Within r²SCAN, an unsupported (110) film with a thickness of 0.83 nm, made of platinum dialuminide (Fm-3m) (4 atomic layers, 300 K, current along [1-10], by projection on atomic spheres) is found to have a G_layer/G_total (ballistic, layer 1 from the top, Al/Pt) of 25.5 % and a G_layer/G_total (ballistic, layer 2 from the top, Al/Pt) of 24.5 %.
Within HSE06 (partly with r2SCAN force constants) + T-matrix and Boltzmann transport, Ta_Ge in germanium-I (charge +1, Ta relaxed off the site, like an interstitial beside a vacancy, no free-carrier scattering, 1e20 defects/cm³) (remark: the same calculation in r2SCAN missed its lab check on dopants that give free carriers; from a small supercell, whose images affect the defect strongly) is found to have a drop in κ_lat at T = 300 K of 54 % and an increase in inverse thermal conductivity at 300 K of 18 m K/kW.